Calculated properties

We ran hybrid DFT (HSE06) on Ca2 Ge1 Se3 [#164] and found that its theoretical minimum vertical band gap is 2.194 eV and its harmonic average of the effective mass of holes over crystal directions is 0.784 m0. We ran r2SCANh on Cs1 O3 Rb1 Sn2 [#5] (on the lattice of CsKSn2O3) and found that its theoretical minimum vertical band gap is 2.205 eV. We ran mTASK on Cd2 Mg1 S1 Se2 [#71] and found that its theoretical minimum vertical band gap is 1.753 eV. When Cl2 F1 Rb1 [#123] is calculated with B3LYP, the theoretical minimum vertical band gap is 4.245 eV, the Voigt–Reuss–Hill shear modulus is 4.49 GPa, the Hill-averaged Young's modulus is 12.31 GPa, the elastic constant C11 is 27.58 GPa, the elastic constant C12 is 9.27 GPa and the elastic constant C13 is 5.75 GPa.